Computed values

- cubic LiLuNiSi (No. 216): MACE-MPA-0 (machine-learned potential) formation enthalpy -0.56 eV atom⁻¹